First-principles data

r2SCAN+rVV10 run on lone Cr atom on free-standing graphene with a single C vacancy, strained by +6% biaxially, where it lands finished: Bader charge on the Cr atom = 1.26 e, Cr magnetic moment (Hirshfeld) = 2.57 μB, net spin magnetization = 2 μB, nearest-neighbour Cr–C distance = 1.89 angstrom
r2SCAN+rVV10 run on one Cr adatom on free-standing monolayer 1H-MoS2 with one Mo replaced by Nb, where it lands finished: Bader charge on the Cr atom = 0.94 e, Cr magnetic moment (Hirshfeld) = 4.30 μB, net spin magnetization = 5 μB, nearest-neighbour Cr–S distance = 2.38 angstrom, nearest-neighbour Cr–Nb distance = 2.99 angstrom
r2SCAN+rVV10 run on lone chromium (Cr) atom on free-standing monolayer h-BN with an isolated B vacancy, lattice stretched 6% in both in-plane directions, where it lands finished: Bader charge on the Cr atom = 1.51 e, Cr magnetic moment (Hirshfeld) = 2.84 μB, net spin magnetization = 3 μB, nearest-neighbour Cr–N distance = 1.86 angstrom
r2SCAN+rVV10 run on Cr single atom on pristine 1T-phase ZrS2 monolayer, free-standing, where it lands finished: Bader charge on the Cr atom = 1.00 e, Cr magnetic moment (Hirshfeld) = 3.89 μB, net spin magnetization = 4 μB, nearest-neighbour Cr–S distance = 2.32 angstrom, nearest-neighbour Cr–Zr distance = 3.14 angstrom